First-principles data

Q: What does r2SCAN with HSE06 band edges give for the point defect Siᵢ in HP3-silicon disulfide?
A: The zero-phonon line for hole capture in charge state +1 is 2.21 eV and the E_rel (h⁺ capture at q = +1) is 1.63 eV.